Crystal & Space group & System & Method & Remark & Result \\
\hline
Mn$_{2}$Co$_{3}$Al & Cmmm & - & r2SCAN+rVV10 & - & cell volume per atom 11 Å3/atom \\
NbMo$_{2}$ & I4/mmm & - & SevenNet-l3i5 (machine-learned potential) & - & cell volume per atom 17 Å3/atom \\
SrPdIn$_{4}$ & P2$_{1}$/m & Y dopant on a Sr site ($\mathrm{Y_{Sr}}$), sublattice concentration 1/4 & DFT-r2SCAN & - & density of states within about 0.4 eV of the Fermi energy 0.347 states/eV per atom \\
MgPb$_{2}$SSe$_{2}$ (010) surface & Imm2 & 8.8 Å thick film & DFT-HSE06 & - & computed E$_{g}$^dir 1.651 eV \\
Nb$_{2}$GaC MAX phase & P6$_{3}$/mmc & Sn dopant on a Ga site ($\mathrm{Sn_{Ga}}$), sublattice concentration 1/8 & MGGAC & - & density of states within about 0.4 eV of the Fermi energy 0.388 states/eV per atom \\
V$_{5}$Cr & P6$_{3}$/mmc & - & SevenNet-0 (machine-learned potential) & - & bulk modulus B$_{0}$ 209 GPa \\
LaGa$_{3}$Al$_{4}$O$_{12}$ & Cm & - & rMS-RPBEl & doubtful: it includes the strain energy of another functional's geometry & enthalpy of formation -2.4 eV/atom \\
WSiC$_{2}$ & R3m & - & DFT-HSE06 & - & density of states within about 0.4 eV of the Fermi energy 0.277 states/eV per atom \\
Pd$_{3}$Cu & - & (0001)-oriented slab, with a thickness of about 9 Å & DFT-PBEsol & - & computed band gap 0.0 eV \\
Pb$_{7}$Se$_{6}$Te & C2/m & - & DFT-PBEsol & - & cell volume per atom 29 Å3/atom \\
K2S2O5 & P21/m & N substituting for O (site 1 of 3), 1 in 20 & SCAN+rVV10 & - & net magnetic moment of the simulation cell (spin only) 1 μB; maximum local spin moment 0.188 μB \\
Cu8SiGe & P4/m & - & HSEsol & - & cell volume per atom 12 Å3/atom \\
double perovskite Sr$_{2}$CuWO$_{6}$ (100) surface & - & 10.7 Å thick film & DFT-PBEsol & - & density of states within about 0.2 eV of the Fermi energy 0.270 states/eV per atom; electron spin polarization in an energy window around E$_{F}$ -61.13 %; maximum local spin moment 0.541 μB \\
AuCu$_{4}$Sn$_{3}$ & Pmm2 & neutral Sn antisite on the Au site ($\mathrm{Sn_{Au}}$), 32-atom cell, chemical potentials of the pure elements & DFT-PBEsol & - & formation enthalpy -0.7 eV \\
Sr$_{3}$Pt$_{4}$Zn$_{4}$ & I-43m & Ba dopant on a Sr site ($\mathrm{Ba_{Sr}}$), doped with 8.33% barium & DFT-r2SCAN & - & density of states within about 0.4 eV of the Fermi energy 0.338 states/eV per atom \\
Mo₃Rb₂As₃ & P6̄m2 & K substituting for Rb (site 1 of 2), substituted fraction x = 1/8 & PET-OMat-S (machine-learned potential) & - & ΔE$_{sub}$ 0.1 eV \\
L12 CrPt$_{3}$ (311) surface & - & 3.5 Å thick film & DFT-HSE06 & doubtful: it includes the strain energy of another functional's geometry & surface formation energy 1.9 J/m2 \\
Ge$_{5}$Si$_{3}$ & Pm & - & GFN1-xTB (tight binding) & - & computed largest gap near E$_{F}$ 0.209 eV; computed energy gap between occupied and unoccupied states 0.209 eV \\
Au3In4Bi3 & P3m1 & Zn substituting for Au (next to 3 Au and 4 In), 1 in 9 & DFT-HSE06 & - & density of states within about 0.4 eV of the Fermi energy 0.342 states/eV per atom \\
Al$_{2}$BP$_{2}$As (100) surface & I-4m2 & 3.6 Å thick film & r2SCAN+D4+SOC & - & surface formation energy 0.8 J/m2 \\
Y$_{2}$Au$_{3}$Al$_{4}$Sn & C222 & Ga dopant on an Al site ($\mathrm{Ga_{Al}}$) (site 1 of 3), sublattice concentration 1/12 & DFT-HSE06 & doubtful: it includes the strain energy of another functional's geometry & ΔE$_{sub}$ 0.3 eV \\
Cs$_{2}$NiCl$_{5}$ (100) surface & I4mm & 18.0 Å thick film & HISS & - & valence band maximum below the vacuum level 8.0 eV \\
In$_{3}$GaAlSb$_{5}$ & Imm2 & - & DFT-PBEsol & - & polycrystalline shear modulus in the Voigt-Reuss-Hill approximation 23.51 GPa; modulus of elasticity (Hill average) 60.27 GPa; ν$_{H}$ 0.282; empirically estimated Vickers hardness 3.550 GPa; longitudinal sound velocity v$_{l}$ (polycrystalline) 3.781 km s⁻¹; polycrystalline transverse sound velocity 2.085 km s⁻¹ \\
Cd$_{6}$S$_{5}$Se & C222 & - & r2SCAN+D3(BJ)-ATM & - & cell volume per atom 26 Å3/atom \\